Calculated properties

| compound | system | theory | remark | charge state of lowest formation energy over the whole Si band gap [e] |
|---|---|---|---|---|
| O_i in the interfacial region of Si4O5N2 on Si(001) | 0.1 Å from interface 1 in a-Si4O5N2, bonded to 2 Si for q = 0 and to 2 Si for q = -2 | r2SCAN meta-GGA | one site in one model; shallow levels aren't counted | 0.00 |